Compound  Case  Functional  Remark  Si 2p core-level shift relative to the same atom in the defect-free structure [eV]
SiO2 on Si(001) under 1.5% biaxial tension  Si atom (bonded to 4 O at 1.62 to 1.64 Å; 5.4 Å from the defect's centre; 4.0 Å into the amorphous SiO2 from the other interface) at interstitial H (charge +1; 4.7 Å into the amorphous SiO2 from the interface) in a stack  r²SCAN ΔSCF on HSE06 geometries  atoms' shifts narrowly missed their lab check; one small model of the interface; the frozen core made Si's shifts 12% too large in test molecules  0.52
nitrided SiO2 on the (0001) and (000-1) faces of 4H-SiC  Si atom (bonded to 2 O at 1.65 to 1.69 Å, 1 N at 1.76 Å and 1 C at 1.90 Å; 1.9 Å from the defect's centre; 2.1 Å into the amorphous SiO2 from the interface at the Si face (0001) of 4H-SiC) at an O vacancy (charge +1; spin moment 1 μB; 2.0 Å into the amorphous SiO2 from the interface at the Si face (0001) of 4H-SiC) in a stack  r²SCAN ΔSCF on HSE06 geometries  atoms' shifts narrowly missed their lab check; one small model of the interface; the mean of any spin-split line; atoms move off their sites; the carrier is trapped on other atoms nearby; the frozen core made Si's shifts 12% too large in test molecules  -0.46